DFT results

| compound | symmetry | system | method | remark | result |
|---|---|---|---|---|---|
| Zr-Ta-V compound ZrTaV₄ | F4̄3m | - | GGA-PBEsol | - | DOS near EF (about ±0.2 eV) 1.699 states/eV per atom; shear modulus (VRH average) 16.60 GPa; VRH Young's modulus 48.30 GPa; elastic stiffness constant C11 200.9 GPa; elastic stiffness constant C12 168.7 GPa; elastic stiffness constant C44 16.91 GPa |
| BaLaSi2 | Cmcm | - | r²SCAN | - | volume per atom 29 Å³ per atom |
| CaTlO₆Br | P312 | - | r2SCAN+D3(BJ)-ATM | - | electron band mass 0.47 m0 |
| B20 NiSi | - | - | PBEsol+DMFT | - | max. long-lived d moment (PM state) 0.021 Bohr magnetons; largest instantaneous d-electron local moment 0.963 Bohr magnetons; quasi-particle mass in units of the bare band mass 1.114 |
| lutetium indium selenide (Lu₂InSe) | R3̄m | - | r2SCAN+SOC | - | volume per atom 25 Å³ per atom |
| Mg2LaHgP3 | P63/mmc | - | r²SCAN | - | formation energy -0.9 eV/atom |
| zirconium titanium nitride (Zr₂TiN₃) | Immm | - | SOGGA | - | volume per atom 11 Å³ per atom |
| Bi₂O₂Se | I4/mmm | +1.5% biaxial strain in the (110) plane | SCAN+rVV10 | - | strain energy 3.934 meV per atom; average in-plane stress (tensile positive) 2.438 GPa |
| Ag2HgGeTe4 | I-42m | - | GGA-PBEsol | - | B0 47 GPa |
| Hf-Ni-Pt-Pd compound HfNiPtPd | Pmmm | on the lattice of HfRhPtPd | LDA (VWN) | - | DOS near EF (about ±0.2 eV) 0.244 states/eV per atom; ⟨vF⟩ 2.803 10⁵ m/s; largest local spin magnetic moment μ_spin 0.000 Bohr magnetons |
| RbBrF₆ | R3̄m | +1.5% biaxial strain in the (10-10) plane | TM | - | average in-plane stress (tensile positive) 0.683 GPa |
| BaCu₂GeS₃Se | P1 | +2% biaxial strain in the (100) plane, other dimensions held | PET-OMat-S (machine-learned potential) | doubtful: the cells may differ in a second way, such as a distortion that only some of them made, so their differences needn't come from the stated change | average in-plane stress (tensile positive) 2.104 GPa |